[r²SCAN] tetragonal Ga₂Ti₆C (P4/mmm): DOS within ~0.4 eV of EF = 0.944 states/eV per atom
[r²SCAN] LaAg3Al (I4mm), (100) surface, 4.3 Å film: average nearest-neighbor distance = 2.717 angstrom, z_max − z_min of the slab's atomic positions = 2.640 angstrom, minimum interatomic distance = 2.596 angstrom